DFT results

## GeSe2 in I-42d, C substituting for Ge, 1 in 10
r²SCAN+D3(BJ) results
substitution energy E$_{sub}$: 3.31 eV

## La2Ir2Pt2P3 in I-4m2, As substituting for P (5-fold site), 1 in 12
DFT-PBEsol results
remark: doubtful: it relaxed to a cell whose proportions differ from the given one's by over 8%
substitution energy E$_{sub}$: 0.72 eV

## ordered SnS$_{1.5}$Te$_{0.5}$ in Pm, monoclinic, Bi$_{\mathrm{Sn}}$ center (site 2 of 4), on 1 of 8 sublattice sites
r²SCAN+D3(BJ) results
substitution energy E$_{sub}$: 0.92 eV

## MnAl$_6$ in Cmcm, orthorhombic, Cd$_{\mathrm{Mn}}$ center, on 1 of 6 sublattice sites
DFT (r2SCAN) results
substitution energy E$_{sub}$: 2.94 eV

## beta-MoGe2 in I4/mmm, Pb substituting for Ge, 1 in 18
DFT (LDA) results
remark: doubtful: it includes the strain energy of another functional's geometry
substitution energy E$_{sub}$: 2.10 eV

## Ag$_2$GeS$_3$ in Cmc2$_1$, orthorhombic, In$_{\mathrm{Ge}}$ center, on 1 of 6 sublattice sites
DFT (r2SCAN) results
substitution energy E$_{sub}$: -0.14 eV

## ordered Cd$_{0.75}$Hg$_{0.25}$Se$_{0.5}$Te$_{0.5}$ in Cm, monoclinic, Sb$_{\mathrm{Te}}$ center (next to 2 Cd and 2 Hg), on 1 of 8 sublattice sites
MACE-MPA-0 (machine-learned potential) results
substitution energy E$_{sub}$: 0.99 eV

## Zr$_4$AlN$_2$ in Cmcm, orthorhombic, O$_{\mathrm{N}}$ center, on 1 of 8 sublattice sites
DFT (r2SCAN) results
substitution energy E$_{sub}$: -1.55 eV